HSE predicts that ordered Cs0.5Rb0.5RuS2 in Cm, #8 has a theoretical least direct gap of 1.22 eV.
r²SCAN gives alpha-WB an absorption of a small sphere in water (400 to 700 nm) of 12 μm²/μm³ and an absorption of a small sphere in water (700 to 1350 nm) of 3.7 μm²/μm³.
HSE gives YbOsF6 in Fm-3m, #225 a sizes of the largest moments within atomic spheres (Yb) of 0.97 μB and a sizes of the largest moments within atomic spheres (Os) of 0.55 μB.
r²SCAN predicts that Am2MoN4 in Fddd, #70 has a states at the Fermi level of 0.53 per eV per atom.